| Compound | Symmetry | Method | Superconducting critical temperature T_c at μ* = 0.10 [K] | Superconducting critical temperature T_c at μ* = 0.16 [K] |
|---|---|---|---|---|
| LaNi₂P₂ (lanthanum nickel phosphide) | I4/mmm | DFT-r2SCAN | 6.2 | 3.4 |
| Cu₇Si (copper silicide) | Fm-3m | DFT-r2SCAN | 0.00 | 0.00 |
| tungsten mononitride (WN) | Cm | DFT-r2SCAN | 0.00 | 0.00 |
| ScCu₄Si₂ (scandium copper silicide) | P4₂/mnm | DFT-r2SCAN | 0.26 | 0.00 |
| intermetallic Cu₇Ag | Fm-3m | DFT-r2SCAN | 0.00 | 0.00 |
| intermetallic CaScPt₂ | P4/mmm | PBEsol with spin–orbit coupling | 0.00 | 0.00 |
| Co₃Al₃Si₄ (cobalt aluminum silicide) | Im-3m | DFT-r2SCAN | 0.14 | 0.00 |
| La₃SnTe₂ (lanthanum tin telluride) | Immm | DFT-r2SCAN | 0.00 | 0.00 |
| ε-tantalum nitride | P-62m | PBEsol with spin–orbit coupling | 0.00 | 0.00 |
| intermetallic CaPdPb | P-62m | DFT-r2SCAN | 0.85 | 0.22 |
| La2RhIrB2N2 | P-4m2 | DFT-r2SCAN | 0.00 | 0.00 |
| CuSi (copper silicide) | Immm | DFT-r2SCAN | 0.00 | 0.00 |